Computed values

## ZrWO4 in #141
HSE results
theoretical E_g: 2.67 eV

## Ca(NH2)2 in #14
HSE results
theoretical E_g: 4.23 eV

## GeAs4Se7 in #164
HSE results
theoretical E_g: 0.61 eV

## Sb2Se3 in #14
HSE results
theoretical E_g: 1.46 eV
experiment: Sb2Se3 (orthorhombic, Pnma): band gap 1.2 eV

## IrSbTe in #198
HSE results
theoretical E_g: 1.23 eV

## Be32TeSe31 in P-43m
HSE results
theoretical E_g: 3.40 eV

## Rb2(SeH)I in #11
G0W0 with spin-orbit coupling results
theoretical E_g: 5.49 eV

## Ba6ZrS8 in Fm-3m
r2SCAN+rVV10 results
theoretical E_g: 2.55 eV

## Ga16Mo7SeO48 in #69
r2SCANh results
theoretical E_g: 1.88 eV

## alpha-WB
r²SCAN results
theoretical E_g: 0.00 eV
experiment: band gap 0 eV (a metal, no gap)

## Tb2Sn2O7 in Fd-3m
r²SCAN results
remark: 4f levels left out
theoretical E_g: 3.61 eV

## brookite TiO2, start: r²SCAN
GW (G0W0@r2SCAN) results
theoretical E_g: 3.95 eV
experiment: band gap 3.2 eV (brookite, direct)